formula & symmetry & functional & remark & result \\
\hline
MnSnO4 & Cmmm & r2SCAN+U & - & volumetric swelling on lithium uptake 19.0 %; average Li intercalation voltage 2.71 V; average Li binding energy at interstitial sites 2.71 eV per atom; inserted Li per f.u. 1; decomposition energy after filling with lithium (negative if stable) 112 meV/atom \\
γ-MnO2 & C2/m & r2SCAN+U & - & swelling on filling with Li 10.6 %; mean voltage on filling with Li 3.39 V; mean binding energy of Li in the voids 3.39 eV per atom; energy above rivals once filled with Li 12 meV per atom; mean voltage of filling it with Li 3.39 V \\
zircon-type DyCrO4 & - & r2SCAN+U & 4f levels left out & volumetric swelling on lithium uptake 6.4 %; average Li intercalation voltage 2.48 V; average Li binding energy at interstitial sites 2.48 eV per atom; inserted Li per f.u. 1; decomposition energy after filling with lithium (negative if stable) 114 meV/atom \\
CaNi4O8 & R-3m & r2SCAN+U & - & volumetric swelling on lithium uptake -2.8 %; average Li intercalation voltage 3.38 V; average Li binding energy at interstitial sites 3.38 eV per atom; inserted Li per f.u. 2; decomposition energy after filling with lithium (negative if stable) 41 meV/atom \\
MoO(PO4) & Cc & r2SCAN+U & - & volumetric swelling on lithium uptake 8.7 %; average Li intercalation voltage 3.28 V; average Li binding energy at interstitial sites 3.28 eV per atom; inserted Li per f.u. 1; decomposition energy after filling with lithium (negative if stable) 12 meV/atom \\
CuFeO3 & R-3 & r2SCAN+U & - & volumetric swelling on lithium uptake 5.7 %; average Li intercalation voltage 2.51 V; average Li binding energy at interstitial sites 2.51 eV per atom; inserted Li per f.u. 0.5; decomposition energy after filling with lithium (negative if stable) 126 meV/atom \\
MgFeF6 & P-1 & r2SCAN+U & - & volumetric swelling on lithium uptake 5.5 %; average Li intercalation voltage 6.42 V; average Li binding energy at interstitial sites 6.42 eV per atom; inserted Li per f.u. 1; decomposition energy after filling with lithium (negative if stable) 26 meV/atom \\
Cr2VO7 & P-1 & r2SCAN+U & - & volumetric swelling on lithium uptake -3.7 %; average Li intercalation voltage 3.25 V; average Li binding energy at interstitial sites 3.25 eV per atom; inserted Li per f.u. 1; decomposition energy after filling with lithium (negative if stable) 66 meV/atom \\
GdMnO4 & I4_1/amd & r2SCAN+U & - & volumetric swelling on lithium uptake 5.5 %; average Li intercalation voltage 2.90 V; average Li binding energy at interstitial sites 2.90 eV per atom; inserted Li per f.u. 1; decomposition energy after filling with lithium (negative if stable) 187 meV/atom \\
Mn3OF5 & C2/m & r2SCAN+U & - & volumetric swelling on lithium uptake 3.2 %; average Li intercalation voltage 2.53 V; average Li binding energy at interstitial sites 2.53 eV per atom; inserted Li per f.u. 0.5; decomposition energy after filling with lithium (negative if stable) 78 meV/atom \\